Computed values

CaCeReH<sub>6</sub> (space group No. 216) by r2SCAN (remark: the magnetic order is undecided) => largest atom-resolved magnetic moment 0.96 μ_B, saturation magnetization 0.12 T, ferromagnetic stabilization energy relative to the lowest competing magnetic order 1 meV per magnetic atom
PmAg3Te3 (space group R-3) by r2SCAN => G-modulus 14 GPa, elastic modulus 38 GPa
α-cesium perrhenate by r2SCAN => heat of formation -2.05 eV atom⁻¹ [experiment: CsReO4 (Pnma): formation enthalpy -1076 kJ/mol (298 K)]
LuSc(BO<sub>3</sub>)<sub>2</sub> (space group No. 148) by HSE06 => theoretical electronic band gap 6.59 eV
V<sub>4</sub>GaC<sub>3</sub> (space group No. 194), isolated F solute atom by r2SCAN => ΔH<sub>sol</sub>(F on C site) -2.24 eV, C-site substitutional solution enthalpy of F at solute saturation 1.75 eV, misfit volume of substitutional fluorine on the carbon sublattice 5.1 Å3
HfNi<sub>2</sub>Si<sub>2</sub> (space group No. 139) by r2SCAN => elongation of the equilibrium crystal shape 1, equilibrium crystal shape (ECS) flatness 1.27, weighted surface energy γ̄ (Wulff shape) 1.931 J/m², E<sub>f</sub> of a 5 nm nanoparticle -0.565 eV atom⁻¹, sphericity of the Wulff shape 0.92
magnesium zirconate (MgZrO<sub>3</sub>) (space group No. 161), (01-15) surface by r2SCAN+rVV10 => surface energy σ 2.00 J/m²
Cd2Ge2AsP3 (space group C2), interstitial Ni by r2SCAN, against HSE06's band edges => donor ionization energy ΔE<sub>D</sub> from the conduction band edge 1.06 eV, deepest defect transition level, from the nearer of the VBM and CBM 0.29 eV
MoSb<sub>2</sub>Se (space group No. 14) by r2SCAN => incompressibility 48 GPa
Sr3Ga3SbSi2O14 (space group P321), interstitial Li by the study of a defect (r2SCAN, against HSE06's band edges, with one trapped carrier's self-interaction removed) => defect formation energy for a midgap Fermi level, minimized over the allowed atomic chemical potentials 0.44 eV, interstitial formation energy at mid-gap (elemental reference) -1.68 eV
AgHf<sub>14</sub>ZrO<sub>32</sub> (space group No. 1) by r2SCAN => incompressibility 201 GPa
GaHf<sub>6</sub>N<sub>4</sub> (space group No. 63) by r2SCAN => incompressibility 216 GPa